Simulation summary

1. CaMn₂O₅ (Pmmn, #59), uniaxial strain ε = +3% along [001]: PBEsol+U calculated band gap 0.43 eV
2. MgAt₂ (P3̄m1, #164): rev-vdW-DF2 lowest Γ-point phonon frequency excluding acoustic modes (imaginary reported as negative) 47.19 cm^-1
3. Mg₂GdCu (I4/mmm, #139), constrained to the Mg₂GdAg lattice: HSE06 bulk modulus B 36 GPa
4. AuSn₄InSb₄ (P2, #3), uniaxial strain ε = -1.5% along [001]: PBEsol cell volume per atom 26.3 Å³ per atom
5. LaPt₁₂B₆ (R3̄m, #166): PBEsol C33 296.1 GPa, C44 68.13 GPa, Voigt-Reuss-Hill Poisson ratio ν_VRH 0.336, speed of sound (longitudinal, polycrystalline) 3.870 km/s, transverse sound velocity vt of the polycrystalline aggregate 1.923 km/s, elastic Debye temperature θD 268.2 K
6. CdAsP (I2₁2₁2₁, #24): PBEsol+D3 (remark: doubtful: it includes the strain energy of another functional's geometry) E_f -0.05 eV per atom
7. BaMn₂PSb (I4mm, #107), ferromagnetic configuration: PBEsol magnetization M 0.68 μ_B/atom
8. Ag8CuBi3 (P3m1): SevenNet-0 (machine-learned potential) cell volume per atom 21.9 Å³ per atom
9. MgHgZnSe₃ (Imm2, #44): PBEsol cell volume per atom 25.7 Å³ per atom
10. ordered BeGe₀.₅Si₀.₅As₂ (Ama2, #40): PBEsol E_f -0.15 eV per atom
11. RbCoBiCl₆ (P312, #149), ferromagnetic configuration: r²SCAN magnetization M 0.33 μ_B/atom
12. Cu₂Pd₂In₃Sn (Pmm2, #25): MACE-MPA-0 (machine-learned potential) E_f -0.21 eV per atom
13. UWN₄ (P4/mmm, #123), under biaxial strain of +0.5% in the (001) plane: SevenNet-l3i5 (machine-learned potential) lowest Γ-point phonon frequency excluding acoustic modes (imaginary reported as negative) -215.5 cm^-1
14. Be₂Zn₃S₅ (R3m, #160), +2.4% [0001] uniaxial strain, lateral dimensions fixed: r²SCAN calculated minimum direct band gap 3.131 eV
15. ZrSiS₄ (I4₁/amd, #141), at 2 GPa: HSE06 calculated minimum direct band gap 2.769 eV
16. Rb2CoF6 (Fm-3m): HSE06 calculated band gap 2.27 eV
17. Na2TiN2 (P-3m1): PET-MAD-S 1.6 (machine-learned potential) G_Hill 40.24 GPa, aggregate Young's modulus Y (VRH) 96.83 GPa, C11 164.3 GPa, C12 31.31 GPa, C13 2.36 GPa, C33 107.3 GPa
18. TaMoFe₄ (P3̄m1, #164), +2.4% (0001) biaxial strain, out-of-plane dimension fixed: PBEsol (remark: doubtful) average nearest-neighbor distance 2.474 Å, shortest Mo nearest-neighbour distance 2.710 Å, longest Mo bond length in the first coordination shell 2.888 Å
19. Sc₂Rh₄TlAl (P4/mmm, #123): rSCAN electronic density of states near the Fermi level (within about 0.2 eV) 0.212 states/eV per atom
20. FePt₂Ga (I4/mmm, #139), uniaxial strain ε = +2% along [001]: r²SCAN magnetization M 0.87 μ_B/atom
21. Ti (Pm3̄n, #223): PBEsol electronic density of states near the Fermi level (within about 0.2 eV) 2.410 states/eV per atom, spin polarization around the Fermi energy -13.95 %, largest on-site spin moment 0.229 Bohr magnetons
22. COS (R3m, #160), under biaxial strain of +1% in the (101̄0) plane: HSE06+D3 unit cell dimension c 5.943 Å, volumetric mass density 1.433 g/cm^3, average nearest-neighbor distance 1.290 Å, shortest S nearest-neighbour distance 1.547 Å, longest S bond length in the first coordination shell 1.547 Å [measured: unstrained COS (F0_2, R3m): a = 6.21, c = 5.87 Å (below 135 K)]
23. Al₅NAs₂P₂ (R3m, #160): N12 E_f -0.34 eV per atom
24. Ga4PAsSb2 (I-42m), on the lattice of In4PAsSb2: r²SCAN average nearest-neighbor distance 2.684 Å, average distance from the Ga site to its 4 nearest neighbors 2.722 Å